With rev-vdW-DF2, we obtain for WVS4 (space group P-6m2) a cell length a of 3.166 Å and a lattice constant c of 12.10 Å. Calculations on a neutral vacant Pd site (next to 1 Au and 11 Pd) in Pd4Au (space group Immm) (35 atoms/cell) with r²SCAN+SOC yield an electronic density of states near the Fermi level (within about 0.4 eV) of 1.414 states/eV per atom. With WC, we obtain for Ag2TlAsS4 (space group I222) (remark: doubtful: it includes the strain energy of another functional's geometry) a formation energy from the elements of -0.12 eV atom⁻¹. With HSE, we obtain for the (010) surface of Cd3ZnS3Te (space group Cm) (6.2 Å film) a calculated electronic band gap of 2.84 eV. Calculations on the (110) face of Mn3Pt2Ni5 (space group Pmmm) (film 6.3 angstroms in thickness) with DFT-LDA yield an electronic density of states near the Fermi level (within about 0.2 eV) of 1.400 states/eV per atom, a spin polarization ratio near the Fermi energy of -16.52 % and a largest single-site spin moment (m_max) of 3.871 Bohr magnetons. Calculations on Ge substituting for Al (site 1 of 2) in In2Ga3Al2P7 (space group R3m) (16.7% Ge) with TPSSh (remark: doubtful) yield a calculated largest Eg near the Fermi energy of 0.615 eV and a total magnetic moment per cell of 1 Bohr magnetons. With r²SCAN, we obtain for the (101) face of Ti4Ru5Al (space group P4/mmm) (film 11.9 angstroms in thickness) an electronic density of states near the Fermi level (within about 0.2 eV) of 0.353 states/eV per atom. Calculations on NaLiReI6 (space group P312) with DFT-LDA (remark: not the ground state; doubtful: it includes the strain energy of another functional's geometry) yield a mixing energy relative to Li2ReI6 and Na2ReI6 in the P-31m structure of 3.870 meV atom⁻¹.